{"compound": "bare Rh(111)", "system": "surface Rh atom (bonded to 9 Rh, and to Cl of the adsorbate; 0.1 Å above the adsorbate-free surface's top heavy atom; one of 2 alike) beside intact adsorbed SiMe2Cl2, coverage 1.01 per nm²", "method": "PBEsol ΔSCF on r2SCAN+rVV10 geometries", "remark": "its lab check passed, but had no case like this; at best metastable, as a reacted form is lower", "Rh 3d5/2 binding energy (referenced to the Fermi level, calibrated to one measured line) [eV]": 306.84, "ΔBE(Rh 3d5/2) vs. the substrate peak [eV]": -0.38}
{"compound": "sinoite (disilicon dinitride oxide)", "system": "migration of the Co interstitial, path: the lowest for long-range travel along one line, charge 0", "method": "DFT (r2SCAN)", "remark": "a rival form or path lies close; not checked against measurements", "migration volume (positive if pressure raises the barrier) [Å^3]": 0.2}
{"compound": "Co", "space_group": "P63/mmc", "system": "in shear on (10-10) along [-12-10], other stresses relaxed", "method": "RPBE", "remark": "the same calculation in PBEsol missed its lab check; the functionals may not fail in the same way", "theoretical strength in shear τth (first local maximum of the Cauchy stress) [GPa]": 6.39}
{"compound": "θ-alumina", "space_group": "C2/m", "system": "Hf–vacancy complex (Hf_Al–V_Al), charge -1, spin 1/2, on the Al site with 4 O at a mean 1.77 Å and the Al site with 6 O at a mean 1.93 Å, about Cs symmetry, nucleus: Al with 4 O at 1.75 to 1.79 Å, 4.33 Å from the atom with the most spin, mean of 2 alike", "method": "hybrid DFT (HSE06)", "remark": "the isotropic part lacks core polarization", "²⁷Al isotropic hyperfine coupling constant [MHz]": 0.77, "²⁷Al anisotropic hyperfine constant b (A∥ = a + 2b) [MHz]": 0.36}
{"compound": "Al(CH3)3 on acac-precovered Mo(321) (1.8 acac/nm²)", "system": "1.67 nm² cell, acac: acetylacetonate", "method": "RPBE//rev-vdW-DF2", "remark": "the same calculation in rev-vdW-DF2 missed its lab check on clean surfaces; an adsorbed state may be short-lived; it may split as it lands; the layer has a lower arrangement that the search missed", "adsorption energy (negative values indicate binding) [eV]": -0.67}
{"compound": "thermal ALD of TaN from TaBr5 followed by (CH3)3CNH2 on the N-terminated ε-TaN(10-11) surface", "system": "doses: 10 Pa for 2 s then 100 Pa for 10 s, with 5 s purges", "method": "a mean-field microkinetic model on rev-vdW-DF2 (worse than guessing on published processes)", "remark": "this model missed its lab check; the model lacks some of a nitride's states, so a lack of growth may be false; no growth of TaN, with solid C favoured; that may be false, as this functional puts deposition too far uphill; not yet steady", "net growth per cycle (GPC) of N at 300 °C [atoms/nm²]": 0.00, "net growth per cycle (GPC) of Ta at 300 °C [atoms/nm²]": -0.0058}
{"compound": "the reaction MoF2* + H* → MoF* + HF* on Si-terminated Mo5Si3(110)", "method": "optB88-vdW//rev-vdW-DF2", "remark": "the same calculation in rev-vdW-DF2 missed its lab check; the saddle is only one stage's, and another may be higher; DFT didn't follow the whole path", "activation barrier from reactants adsorbed at infinite separation [eV]": 1.25}
{"compound": "rhombohedral indium gallium zinc oxide", "space_group": "R3m", "system": "W-for-In substitution (W_In), ordered configuration, +2 charge state, spin moment 1 μB", "method": "DFT (PBEsol)", "remark": "its small supercell probably lowers the symmetry; sensitive to a small gap between the defect's levels", "minimum principal value of the onsite force-constant tensor Φii of the tungsten atom [eV/Å²]": 20.6, "intermediate principal value of the onsite force-constant tensor Φii of the tungsten atom [eV/Å²]": 30.0, "largest eigenvalue of the on-site force-constant matrix of W [eV/Å²]": 30.8}
{"compound": "Al(111) (clean surface)", "system": "ordered monolayer of the phosphonic acid C12H27O3P (R-PO(OH)2 → RPO3* + H2, R = dodecyl), molecules packed at 3.63 per nm², 1 to a cell", "method": "optB88-vdW on rev-vdW-DF2 geometries", "remark": "this kind of calculation missed its lab check; such changes were mostly too negative; noisy by about 0.05 eV; a thicker slab binds a little more weakly", "Φ_coated − Φ_uncoated [eV]": -1.11}
{"compound": "amorphous In-Zn oxide (In:Zn = 1:1)", "system": "Zn atom (bonded to 4 O; 2.62 Å from the defect) at an O vacancy with one H 2.0 Å away (charge -1; as H on metal; the missing O was bonded to 3 In and 1 Zn; the metals nearest to the vacant site are Zn at 1.5 Å, In at 2.0 Å, In at 2.3 Å, In at 2.8 Å and In at 3.0 Å)", "method": "LAK on r2SCAN geometries", "remark": "such values missed their lab check; a learned potential made the glass; it may ionize in a larger cell; metals trap two of the electrons, and in HSE06 such forms are almost never as stable as charge +1; the sign means little, as η is near 1", "⁶⁷Zn NQCC (C_Q) [MHz]": -12.6}
{"compound": "MgO", "space_group": "Fm-3m", "system": "Li on Mg's site next to N on O's site, charge +3, spin 1/2, about Cs symmetry, nucleus: Mg with 6 O at 2.03 to 2.38 Å, 3.3 Å from the atom with the most spin, mean of 2 alike", "method": "DD-PBE0 on HSE06 geometries", "magnesium-25 quadrupole coupling constant eQV_zz/h [MHz]": 7.69, "∫(ρ↑ − ρ↓) dV over the atom's Voronoi cell [electrons]": 0.003}
{"compound": "amorphous In-Ga oxide (In:Ga = 1:1)", "system": "O atom (bonded to 2 In and 1 Ga; to 2 In and 2 Ga without the defect; 2.76 Å from the defect) at an O vacancy (charge 0; the missing O was bonded to 3 In and 1 Ga; nearest metals In at 1.6 Å, In at 2.0 Å, Ga at 2.4 Å, In at 2.4 Å and In at 3.7 Å)", "method": "DFT (r2SCAN)", "remark": "not checked against measurements; a learned potential made the glass; with the core hole its sign may differ", "O 1s binding energy shift without final-state effects, relative to the O average in the defect-free film [eV]": 0.22, "O 1s binding energy shift without final-state effects, relative to the same atom in the absence of the defect [eV]": 0.08}
{"compound": "reaction Zr(CH3CH(CH2)CH3)Cp2Cl* → ZrCp2Cl* + CH3CH(CH2)CH3* on Al-terminated D023-ZrAl3(110)", "method": "harmonic transition-state theory on rev-vdW-DF2", "remark": "this method missed its lab check on barriers; the saddle is mainly another motion than the bond's breaking", "decadic logarithm of the forward rate coefficient in s⁻¹ at 200 °C": 7.2, "decadic logarithm of the forward rate coefficient in s⁻¹ at 300 °C": 8.1, "decadic logarithm of the forward rate coefficient in s⁻¹ at 400 °C": 8.6, "log₁₀(k_−1/s⁻¹), reverse step, per site with θ = 1 for each reacting adsorbate, T = 300 °C": 0.6}
{"compound": "low-cristobalite SiO2(101) (single-silanol coverage: 4.9 nm⁻²)", "system": "loss peak (mostly the umbrella of CH3 bonded to Si) in the infrared difference spectrum (after less before, reacting groups only, field normal to the surface, 20 cm-1 line width) of the step O-SiMe3* + BCl3 → O-BCl2* + SiMe3Cl (earlier: SiMe3(NMe2) binds at O-H and loses NMe2 as HNMe2), in-plane cell area of 1.6 nm²", "method": "r2SCAN+rVV10", "remark": "not checked against measurements; the product may have lower forms", "IIR lost per cell (one line of equal height) [km/mol]": 16}
{"compound": "hexagonal Al3Ir", "space_group": "P6_3/mmc", "system": "free-standing (11-20) nanofilm (thickness 0.85 nm), number of atomic layers: 4, T: 300 K, transport axis: [0001]", "method": "DFT (r2SCAN)", "remark": "not checked against measurements", "Sharvin conductance per unit width [G₀/nm]": 2.93, "Sharvin conductance per unit cross section GSh/A [×10¹⁵ S/m²]": 0.265, "per-area ballistic conductance ratio (G/A)/(G/A)_bulk": 0.797, "electrical conductivity normalized to the bulk value for the same constant relaxation time": 0.599}
{"compound": "non-crystalline In-Ga oxide of metal composition In:Ga = 1:5", "system": "O atom (bonded to 3 Ga; 3.98 Å from the defect) at interstitial H (charge -1; as a hydroxyl; nearest metals Ga at 2.2 Å, Ga at 2.3 Å, In at 2.7 Å, Ga at 3.3 Å and Ga at 3.6 Å)", "method": "HSE06 on r2SCAN geometries", "remark": "such values missed their lab check; a learned potential made the glass; the structure isn't a minimum in HSE06; it may ionize in a larger cell; metals trap two of the electrons, and in HSE06 such forms are almost never as stable as charge +1", "NQCC C_Q for ¹⁷O [MHz]": 5.40}
{"compound": "the reactant complex of the gas-phase abstraction Rh(EtCp)(chd) + Br → Rh(cyclo[C(CH2CH2)CHCHCHCH])(chd) + HBr", "system": "doublet; chd: 1,3-cyclohexadiene", "method": "ωB97M-V//ωB97X-D3(BJ)", "remark": "not checked against measurements", "H_rel (298 K, separated reactants as zero) [kJ mol⁻¹]": -98.0}
{"compound": "lone Ta adatom on 1.5% biaxially compressed Ti(0001)", "method": "DFT (PBEsol)", "remark": "not checked against measurements; the program warned about an electronic state; functionals disagree on its spin", "adatom migration barrier for hopping in the most favourable direction [eV]": 0.064}
{"compound": "Si3N4 on the polar faces of GaN", "system": "N atom (bonded to 3 Si at 1.71 to 1.76 Å; 3.6 Å from the defect's centre; 5.3 Å into the amorphous Si3N4 from the interface at the N face (000-1) of GaN) at an N vacancy (charge -1; 3.7 Å into the amorphous Si3N4 from the interface at the Ga face (0001) of GaN) in a stack", "method": "PBEsol ΔSCF on HSE06 geometries", "remark": "atoms' shifts narrowly missed their lab check; one small model of the interface; includes a wider rearrangement of the stack; atoms move off their sites; a lower structure may be missing; includes this model's interface dipole", "ΔEB(N 1s) with respect to the mean EB inside the GaN without the defect [eV]": -0.35, "initial-state contribution to the N 1s core-level shift relative to the mean line position inside defect-free GaN [eV]": -1.20, "total N 1s BE shift minus its initial-state part (ref. mean line inside defect-free GaN) [eV]": 0.85}
{"compound": "t-hafnium oxide", "system": "Er-for-Hf substitution (Er_Hf)", "method": "r2SCAN with HSE06 band edges", "remark": "the host's gap may be too narrow; the carriers probably lie mostly on the host's atoms; set by a bond between the host's own atoms, which hardly bind the guest; this method missed its lab check; 4f levels left out", "(+1/-1) thermodynamic transition level above the valence band edge [eV]": 1.35, "(+1/-1) thermodynamic transition level below the conduction band edge [eV]": 5.02}
{"compound": "non-crystalline In-Ga oxide of metal composition In:Ga = 1:2", "system": "O atom (bonded to 3 Ga at 1.87 to 2.04 Å), pristine structure from quench run 4", "method": "HSE06 on r2SCAN geometries", "remark": "such values missed their lab check; a learned potential made the glass", "NQCC C_Q for ¹⁷O [MHz]": 6.23}
{"compound": "B-doped InGaZnO4 (R3m, 6.25% of Zn sites, 7.7×10²⁰ cm⁻³)", "system": "crystal with separate Ga and Zn layers, neutral dopants in a periodic supercell, undoped r2SCAN lattice parameters, Cs site symmetry, without SOC", "method": "TASK on r2SCAN geometries", "remark": "not checked against measurements; another form is close in energy, and other methods may prefer it", "height of the Fermi level above the conduction band bottom in the undoped crystal with the same free-electron density and a uniform neutralising background [eV]": 0.925}
{"compound": "zinc selenide", "system": "N–H complex (N_Se–H_i), charge 0, atom: Se with 4 Zn at 2.37 to 2.49 Å, 3.5 Å from the defect", "method": "HSE06 ΔSCF on r2SCAN geometries", "remark": "such values missed their lab check, which had only other elements", "Se 3d core-level shift relative to the perfect crystal [eV]": 0.23}
{"compound": "a-In–Ga–Zn–O with cation ratio In:Ga:Zn = 1:1:4", "system": "Ga atom (with a share of the trapped electrons; neighbours O at 1.91, 1.91 and 1.93 Å; nearest metal Zn at 2.56 Å; 1.54 Å from the defect) at an O vacancy (charge 0; the missing O was bonded to 1 Ga and 2 Zn; nearest metals Ga at 1.5 Å, Zn at 1.7 Å, Zn at 2.2 Å, Zn at 3.1 Å and Zn at 3.2 Å)", "method": "r2SCAN ΔSCF", "remark": "not checked against measurements; a learned potential made the glass", "Ga 2p BE shift vs. mean Ga BE of the defect-free film [eV]": -0.28}
{"compound": "gas-phase dissociative ionization e⁻ + Pt(vtms)(CO)2 → Pt(vtms)(CO) + CO⁺ + 2 e⁻", "system": "vtms: vinyltrimethylsilane", "method": "ωB97M-V//ωB97X-D3(BJ)", "remark": "not checked against measurements", "0 K thermochemical threshold energy [eV]": 15.52}
{"compound": "amorphous In-Ga-Zn oxide (In:Ga:Zn = 3:2:1)", "system": "Ga atom (with a share of the trapped electrons; neighbours O at 1.90, 1.92 and 2.12 Å; nearest metal Zn at 2.34 Å; 1.74 Å from the defect) at an O vacancy (charge 0; the missing O was bonded to 1 In, 1 Ga and 2 Zn; nearest metals Ga at 1.7 Å, Zn at 2.0 Å, In at 2.4 Å, Zn at 2.5 Å and Ga at 3.2 Å)", "method": "DFT (r2SCAN)", "remark": "a learned potential made the glass", "defect-induced increase in the s-electron population of the atom's sphere": 0.13}
{"compound": "O-site vacancy in 5:1 Ga:Zn amorphous oxide (cation atomic ratio)", "system": "electron chemical potential at the CBM, ½O2 as the reservoir", "method": "HSE06 (relaxed in HSE06)", "remark": "a learned potential made the glass; not checked against measurements", "formation energy spread (1σ) over sites at charge +2 [eV]": 0.56}
{"compound": "Zr–O bond cleavage in Zr(OH)3-OZr(OH)3 (ZrO2 cluster model) by HO2⁻ in aqueous solution with the anion's O–O bond left intact", "system": "plus 3 explicit H2O, etchant conc. 1 M, route beginning with attachment of the incoming group to the metal", "method": "LC-ωPBE-D3(BJ)/SMD//B3LYP-D4", "remark": "this method missed its lab check; includes the metal's uptake of water; the metal may hold too few waters; forms with a further bridge, which can be much lower, were left out", "G(reactant complex) − G(separated reactants) at 25 °C [kJ mol⁻¹]": -85.7, "activation free energy from the separated reactants to the first transition state (Zr–O bond formation) at 25 °C [kJ mol⁻¹]": -73.5, "Gibbs free energy of the first intermediate (bond intact, new non-water ligand on the metal) relative to the separated reactants at 25 °C [kJ mol⁻¹]": -114.6, "G(INT2) − G(separated reactants) at 25 °C (bond intact, new non-aqua ligand on the metal) [kJ mol⁻¹]": -118.7, "Gibbs free energy of TS3 (H transfer) relative to the separated reactants at 25 °C [kJ mol⁻¹]": -84.1, "G_rel of intermediate 3 (bond intact, new non-H2O ligand on metal, zero at separated reactants, 25 °C) [kJ mol⁻¹]": -132.4}
{"compound": "Zr(NEtMe)4 adsorbed on 4H-SiC(0001), with one H on each top Si atom", "system": "coverage 0.64 × 10¹⁴ cm⁻², molecular state", "method": "RPBE-D3//r2SCAN+rVV10", "remark": "not checked against measurements", "E_ads (negative for stable adsorption) [eV]": -0.64}
{"compound": "SiH3CH3(ads) → SiH2CH3(ads) + H(ads) on Mo3Si(110) (Si termination, Si precoverage 17.7 nm⁻²)", "system": "in-plane cell area 1.35 nm²", "method": "r2SCAN+rVV10//rev-vdW-DF2", "remark": "the same calculation in rev-vdW-DF2 missed its lab check on clean surfaces' barriers; the search may have missed a lower arrangement of the layer", "Ea from the adsorbed reactant [eV]": 0.71, "transition-state energy relative to the gas-phase reactant [eV]": 0.30}
{"compound": "a-In–Ga–Zn–O with cation ratio In:Ga:Zn = 2:1:2", "system": "Zn atom (bonded to 4 O; 2.78 Å from the defect) at an O vacancy holding two H (charge +2; as one H on metal and a hydroxyl; the missing O was bonded to 2 In and 1 Zn; nearest metals In at 1.8 Å, Zn at 2.5 Å, Zn at 2.7 Å, In at 2.8 Å and Zn at 3.2 Å)", "method": "DFT (r2SCAN)", "remark": "not checked against measurements; a learned potential made the glass; the structure isn't a minimum in HSE06; includes a lasting rearrangement of the glass; without the cell's charged background, about 0.2 eV higher per unit of positive charge; with the core hole its sign may differ", "Zn 1s binding energy shift without final-state effects, relative to the Zn average in the defect-free film [eV]": 0.35, "Zn 1s binding energy shift without final-state effects, relative to the same atom in the absence of the defect [eV]": 0.21}
{"compound": "a-In–Ga–Zn–O with cation ratio In:Ga:Zn = 1:4:1", "system": "O atom (neighbours Ga at 1.82 Å (which has 4 O), Ga at 1.87 Å (5 O), Ga at 2.03 Å (5 O); 2.81 Å from the defect) at an O vacancy (charge 0; the missing O was bonded to 1 In and 2 Ga; nearest metals Ga at 1.8 Å, In at 1.8 Å, Ga at 2.6 Å, Ga at 3.3 Å and Ga at 3.3 Å)", "method": "DFT (r2SCAN)", "remark": "such values missed their lab check; a learned potential made the glass", "NQCC C_Q for ¹⁷O [MHz]": 4.99, "EFG asymmetry parameter η": 0.53}